crystal & space group & system & theory & remark & result \\
\hline
amorphous In-Zn oxide (In:Zn = 2:1) & - & O atom (bonded to 3 In and 1 Zn; 3.78 Å from the defect) at an O vacancy holding two H (charge 0; as two H on metals; the missing O was bonded to 2 In and 2 Zn; nearest metals In at 2.1 Å, Zn at 2.2 Å, Zn at 2.3 Å, In at 2.3 Å and Zn at 3.3 Å) & r2SCAN & such values missed their lab check; a learned potential made the glass & quadrupole coupling C_Q of ¹⁷O -3.02 MHz; field-gradient asymmetry η 0.31 \\
h-BN-like Al0.67Sc0.33N with 4.17% Y substitution on the cation sublattice, layers constrained to be planar & - & unstressed, disorder represented by a single Al30Sc16Y2N48 quasirandom cell & r2SCAN+rVV10 & - & effective coordination number of N 4.5; mean bond length of N 2.026 Å \\
rutile GeO2 & - & oxygen vacancy (VO), q = +1, S = 1/2, approximately C_2v symmetry & PBEsol on HSE06 geometries & this charge is never the stable one & net spin on all the Ge atoms 0.51 electrons; net spin on all the O atoms 0.49 electrons \\
an N vacancy near the interface of SiO2 on GaN(1-100) & - & 0.5 Å into the GaN from interface 1 & TASK & one site in one model; shallow levels aren't counted; the defect moves or rebonds away from this site; includes a wider rearrangement of the stack & stable charge with the Fermi level at the VBM of GaN 3 e; stable charge with the Fermi level at the CBM of GaN -1 e \\
Ag & Fm-3m & interstitial hydrogen (H_i), ground-state configuration, H adjacent to 6 Ag, H2 gas as the H reservoir & r2SCAN & - & solution energy (without zero-point energy) 0.74 eV; solution energy (with zero-point energy) 0.69 eV \\
Si-adsorbed NiAl(100) (CsCl prototype, Al-terminated, one adsorbate atom per supercell) & - & slab supercell with a 131 Å² surface area per side & PBEsol + Boltzmann transport & the same calculation in r2SCAN missed its lab check on pure metals & diffuseness 1 - p of electron scattering (share of drift momentum lost, 0 if specular) 0.206; added resistivity times thickness per surface of a thick film 2.37 μΩ cm nm; diffuse-scattering cross-section per defect 24.1 Å²; rise in resistivity times thickness over the clean surface's, scaled to one defect per nm² 2.76 μΩ cm nm \\
amorphous In-Ga-Zn oxide (In:Ga:Zn = 3:1:1) & - & O atom (neighbours In at 2.16 Å (which has 6 O), In at 2.16 Å (4 O), In at 2.19 Å (5 O), In at 2.34 Å (6 O); 3.25 Å from the defect) at an O vacancy (charge +1; the missing O was bonded to 1 In and 3 Zn; nearest metals In at 2.1 Å, Zn at 2.2 Å, Zn at 2.5 Å, Zn at 2.7 Å and Zn at 3.3 Å) & LAK on r2SCAN geometries & not checked against measurements; a learned potential made the glass; it may ionize in a larger cell; this form is never the stable one in HSE06 & isotropic ¹⁷O hyperfine coupling -73.9 MHz; principal ¹⁷O hyperfine value (smallest in size) -66.7 MHz; principal ¹⁷O hyperfine value (middle in size) -67.0 MHz; principal ¹⁷O hyperfine value (largest in size) -88.1 MHz \\
polar Pca2₁ phase of ZrO2 with 9.38 cat.% Sc and 9.38 cat.% V & - & zero stress, single Zr26Sc3V3O64 SQS, single domain, axis 1 ∥ long axis, axis 3 ∥ P (fluorite reference) & r2SCAN+rVV10 & not checked against measurements & piezoelectric constant e31 -1.08 C/m²; piezoelectric constant e32 -1.14 C/m²; piezoelectric constant e15 -0.06 C/m²; piezoelectric constant e24 0.59 C/m² \\
hafnon (HfSiO4) & - & silicon on the hafnium site (SiHf), charge-state-specific ground-state geometry & r2SCAN & not checked against measurements & transition level above valence band (0/-1) 4.33 eV; pressure coefficient of the transition level's height above the valence band (0/-1) 90 meV/GPa; pressure coefficient of the transition level's depth below the conduction band (0/-1) -65 meV/GPa \\
As(O)H + O⁻ channel of DEA to gaseous AsO2H & - & - & PBE0-D3(BJ)//ωB97X-D3(BJ) & not checked against measurements & thermochemical threshold energy at 0 K 2.18 eV \\
clean (0001) surface of ruthenium & - & O atom (bonded to C, and to Ru of the surface; accepting an H bond from O) of intact adsorbed hexafluoroacetylacetone (enol), at a coverage of 0.99/nm² & RPBE ΔSCF on r2SCAN+rVV10 geometries & its lab check passed, but had no case like this & core-level O 1s binding energy (from the Fermi level, calibrated to one measured line) 530.51 eV \\
gaseous RhH(CO)4⁺ & - & doublet, cation of: tetracarbonylhydridorhodium & ωB97X-D3(BJ) & - & largest C-Rh-H angle 175 degrees \\
nickel impurity at the Σ5 (210)[001] symmetric tilt boundary in fcc copper & - & substitutional at Cu site, 3.5 solute atoms/nm² & LAK + Landauer transport & the same calculation in r2SCAN missed its lab check on pure metals' clean boundaries; the solute hardly binds there; the solute's site lies off the boundary plane & specific resistance added to the clean boundary's 0.052 fΩ m²; specific resistance 0.198 fΩ m²; mean electron reflection probability 18.6 %; Landauer conductance per area 0.9401 ×10¹⁵ S/m² \\
Pca2_1-phase HfO2(100) & - & polar axis c, with water at a chemical potential of -1.5 eV from a free molecule's energy at 0 K, lowest termination found & r2SCAN+rVV10 & this method missed its lab check & surface energy 1.55 J/m² \\
amorphous SiO2 with 4.1 OH per nm² & - & reaction O-[C2H6ClSi]* + Hf(NMe2)4 → O-Hf(NMe2)3* + [C2H6ClSi]NMe2 (Hf(NMe2)4 = tetrakis(dimethylamido)hafnium) at a full inhibitor layer of dichlorodimethylsilane (bound by SiMe2Cl2 + H* → SiC2H6Cl* + HCl; 2.8 per nm²), less one molecule per cell,, 1.45 nm² cell & rev-vdW-DF2//r2SCAN+rVV10 & not checked against measurements; one patch of a glass that a learned potential made; the slab has a lower form & reaction energy (from the separated reactants to the adsorbed products) -0.33 eV; reaction energy (from the separated reactants to the separated products) -0.65 eV \\
OH/NH-covered β-Si3N4(0001), with 6.0 OH nm⁻² and 6.0 NH nm⁻² & - & acetic acid adsorbed, 1.50 nm² supercell & r2SCAN+rVV10 & not checked against measurements; the slab has a lower form & molecular adsorption energy (negative if bound) -0.83 eV \\
[Pb(H3SiO4)(H2O)3]+ in aqueous media & - & distorted seesaw, singlet, ligand bound by 1 O, protonated at O ×3; ligand, in any protonation state: silicate & B3LYP-D4/C-PCM with no outer waters & - & highest harmonic wavenumber 3830 cm-1 \\
otherwise clean GaAs(001)-β2(2×4) & - & reaction Cl* + H* → HCl(g) (recombinative desorption) at a threefold atom at the trench's edge and the dimer atom that it bears (Ga-Cl and As-H), 2.55 nm² cell & r2SCAN+rVV10 & - & Cl-H distance at the transition state (a bond that the reaction forms) 1.54 Å; As-H distance at the transition state (a bond that the reaction breaks) 1.85 Å; Ga-Cl distance at the transition state (a bond that the reaction breaks) 2.47 Å; lower bound on the transition state's imaginary frequency 565 cm-1 \\
amorphous oxide with a metal composition of In:Ga:Zn = 1:3:6 & - & O atom (bonded to 1 In and 3 Zn; 3.16 Å from the defect) at an O vacancy (charge 0; the missing O was bonded to 1 In and 2 Zn; nearest metals Zn at 1.6 Å, Zn at 1.7 Å, In at 1.9 Å, Zn at 3.0 Å and Zn at 3.0 Å) & r2SCAN & not checked against measurements; a learned potential made the glass; with the core hole its sign may differ & initial-state O 1s binding-energy shift (relative to its element's mean in the defect-free film) 0.06 eV; initial-state O 1s binding-energy shift (relative to the same atom without the defect) -0.14 eV \\
vapor-phase CH3OH addition to RuO4 producing RuO3(CH3O)(OH) & - & - & CCSD(T)//ωB97X-D3(BJ) & not checked against measurements; its basis overbinds saddles with such heavy atoms, so the barrier is probably too low & activation enthalpy at 298 K (from separated reactants, singlet path) 107.5 kJ/mol \\
Si28B6P4O75 glass (a borophosphosilicate with Si, B and P in the atomic proportions 14:3:2) & - & reaction Si-O + H2 → Si-H + H-O of one molecule with one Si-O bond, initial state with the molecule next to one representative site: d(Si–O) = 1.62 Å, ∠Si–O–Si = 143°, attacked Si neighbors 4 O, leaving O neighbors 2 Si & r2SCAN+rVV10 & the glass is a bond-switching model & Bader charge of the attacked Si 3.27 e; Bader charge of the leaving O -1.63 e; Bader charge of the molecule's attacking H 0.01 e; Bader charge of the transferred H 0.00 e \\
Zr3Al2 & P42/mnm & r2SCAN structure & r2SCAN with spin–orbit coupling + Boltzmann transport with a constant mean free path & the same calculation in r2SCAN missed its lab check; so anisotropic that a polycrystal's value can lie far from the mean & ordinary weak-field Hall coefficient at 295 K (negative if electron-like) (field along a) 1.31 ×10⁻¹⁰ m³/C; ordinary weak-field Hall coefficient at 295 K (negative if electron-like) (field along c) 4.07 ×10⁻¹⁰ m³/C; ordinary weak-field Hall coefficient at 295 K (negative if electron-like) (averaged over directions) 2.23 ×10⁻¹⁰ m³/C \\
a free-standing (001) film of 8 cation layers cut from polar orthorhombic (Pca21) ZrO2 & - & polar axis c, with 2 H2O taken up on each face and 1 × (H⁺ taken off on the positive face and H⁺ added on the negative face) per 27 Å² cell & r2SCAN on r2SCAN+rVV10 geometries & not checked against measurements & surface energy (mean of both faces, relative to the crystal and free H2O at 0 K) -0.23 J/m2; energy relative to the bulk monoclinic (P21/c) phase and free H2O at 0 K 2.4 meV per cation; energy of the crystal that it was cut from relative to the bulk monoclinic (P21/c) phase 50.0 meV per cation \\
clean Ge(100)-p(2×2) surface with asymmetric dimers & - & Cl atom (in Cl2HSi; bonded to Si; one of 2 alike) of reacted SiHCl3 (split into Cl2HSi (on Ge) and Cl (on Ge)), at a coverage of 0.78/nm² & HSE06 ΔSCF on r2SCAN+rVV10 geometries & not checked against measurements; other products may be lower & core-level Cl 2p3/2 binding-energy shift (relative to Cl bonded to Si in gaseous SiHCl3) -2.13 eV \\